Simulation summary

Formula	Case	Theory	Result
3R-InSe	hydrogen in an interstitial position (H_i)	r2SCAN+rVV10	distance from the H atom to its nearest neighbour, In (charge +1) 1.88 Å
InSb	hydrogen atom occupying an antimony lattice site (HSb)	r2SCAN+rVV10	distance from the H atom to its nearest neighbour, In (charge +2) 1.79 Å; displacement of the H atom from the lattice site (charge +2) 0.89 Å; distance from the H atom to its nearest neighbour, In (charge 0) 1.81 Å; displacement of the H atom from the lattice site (charge 0) 1.03 Å